Computed values

PBEsol run on CoAg, (11-20)-oriented film, around 8 angstroms thick, outermost silver swapped out for copper finished: vacuum work function = 4.50 eV